{"compound": "C15b SnCu4Mg", "method": "HSEsol", "computed band gap [eV]": 0.00}
{"compound": "rhombohedral Ba2SbBr", "space_group": "R-3m, no. 166", "method": "OFR2", "computed band gap [eV]": 1.11}
{"compound": "trigonal Al2InN3", "space_group": "P3m1, no. 156", "system": "at 3 GPa", "method": "DSH", "computed band gap [eV]": 2.74}
{"compound": "tetragonal Ga2InP2As", "space_group": "I-4m2, no. 119", "system": "at 2 GPa", "method": "HSE06", "computed band gap [eV]": 1.75}
{"compound": "tetragonal GaV4Ge", "space_group": "P4/mmm, no. 123", "system": "-2% biaxial strain in the (001) plane", "method": "AM05", "computed band gap [eV]": 0.00}
{"compound": "tetragonal Mo2V5", "space_group": "I4/mmm, no. 139", "method": "LDA", "computed band gap [eV]": 0.00}
{"compound": "PtZnSi4N4", "space_group": "P42/mcm", "method": "r2SCAN+rVV10", "computed band gap [eV]": 1.57}
{"compound": "monoclinic Au3Ti2", "space_group": "C2/m, no. 12", "method": "HSE06", "computed band gap [eV]": 0.00}
{"compound": "orthorhombic GeH3Cl", "space_group": "Cmc2_1, no. 36", "system": "at 6 GPa", "method": "HISS", "computed band gap [eV]": 6.34}
{"compound": "rhombohedral GaSc2P", "space_group": "R-3m, no. 166", "method": "HSE06", "computed band gap [eV]": 0.00}
{"compound": "rhombohedral BaS", "space_group": "R3m, no. 160", "method": "DD-RSH-CAM", "computed band gap [eV]": 3.78, "experimental value": "BaS (rock salt, Fm-3m): band gap 3.8 eV (indirect)"}
{"compound": "ScIn2AlN4", "space_group": "Cmmm", "system": "-1% uniaxial strain along [001]", "method": "TASK", "computed band gap [eV]": 1.98}